Computed values

LDA+U run on Ca₂PbO₃ [P-3m1, trigonal] finished: directional harmonic mean hole mass ⟨1/mh*⟩⁻¹ = 0.659 m_e